First-principles data

Q: What does r2SCAN+rVV10 give for an Al atom (in CH3Al; bonded to C, and to 3 Co of the surface) of reacted AlMe2Cl (split into CH3Al (on Co), CH3 (on Co) and Cl (on Co)) on uncovered (0001) face of cobalt (surface coverage 1.19 nm⁻²) (remark: other products may be lower)?
A: The bond length Al-C is 1.94 Å, the shortest bond length Al-Co (to the surface) is 2.39 Å, the longest bond length Al-Co (to the surface) is 2.46 Å and the height above the adsorbate-free surface's top heavy atom is 1.9 Å.